r²SCAN+rVV10 run on monoclinic Hf0.25Zr0.75O2, space group P21/c, with Ge substituted on 3.12% of the cation sublattice, zero stress, one Zr24Hf7GeO64 special quasirandom structure (SQS) finished: mean Bader charge of Ge = 2.51 e, mean Bader charge of Zr = 2.68 e, mean Bader charge of Hf = 2.72 e, mean Bader charge of O = -1.34 e
r²SCAN+rVV10 run on monoclinic (P21/c) ZrO2 with Ge on 6.25% of the cation sites, clamped to the polar phase's (001) plane at 0% biaxial strain, in its own lowest orientation, one quasi-random Zr30Ge2O64 cell finished: mean Bader charge of Ge = 2.50 e, mean Bader charge of Zr = 2.68 e, mean Bader charge of O = -1.33 e
r²SCAN+rVV10 run on Pbcn-phase HfO2 with Ge substituting 25% of the cations, zero stress, one Hf24Ge8O64 special quasirandom structure (SQS) finished: mean Bader charge of Ge = 2.55 e, mean Bader charge of Hf = 2.73 e, mean Bader charge of O = -1.34 e
r²SCAN+rVV10 run on tetragonal (P42/nmc) Hf0.5Zr0.5O2 with Ge on 6.25% of the cation sites, clamped to the polar phase's (111) plane at -1% biaxial strain, in its own lowest orientation, one quasi-random Hf15Zr15Ge2O64 cell (remark: the tetragonal cell is distorted, and is tetragonal only on average) finished: mean Bader charge of Ge = 2.51 e, mean Bader charge of Hf = 2.73 e, mean Bader charge of Zr = 2.70 e, mean Bader charge of O = -1.35 e
r²SCAN+rVV10 run on tetragonal (P42/nmc) ZrO2 with Ge on 6.25% of the cation sites and uncompensated vacancies on 3.12% of the O sites, stress-free, one quasi-random Zr30Ge2O62 cell finished: mean Bader charge of Ge = 1.34 e, mean Bader charge of Zr = 2.69 e, mean Bader charge of O = -1.34 e
r²SCAN+rVV10 run on Ge-doped polar orthorhombic (Pca2_1) ZrO2 with Ge on 3.12% of the cation sites and uncompensated vacancies on 3.12% of the O sites, zero stress, one Zr31GeO62 special quasirandom structure (SQS) finished: mean Bader charge of Ge = 0.36 e, mean Bader charge of Zr = 2.68 e, mean Bader charge of O = -1.34 e
r²SCAN+rVV10 run on monoclinic ZrO2, space group P21/c, with Ge on 3.12% and Ti on 3.12% of cation sites, zero stress, one Zr30GeTiO64 special quasirandom structure (SQS) finished: mean Bader charge of Ge = 2.51 e, mean Bader charge of Zr = 2.68 e, mean Bader charge of Ti = 2.35 e, mean Bader charge of O = -1.33 e
r²SCAN run on random diamond-cubic Ge0.833Sn0.167 alloy finished: mean Bader charge of Ge = -0.06 e, mean Bader charge of Sn = 0.28 e